Calculated properties

CaPdP in P63/mmc (+2% biaxial strain in the (10-10) plane, other dimensions held) was studied in r²SCAN, where its average nearest-neighbor distance ⟨dNN⟩ equals 2.628 Å, its minimum first-shell coordination distance d_min of Ca equals 3.162 Å and its longest Ca–X distance (X = first-shell neighbor) equals 3.205 Å.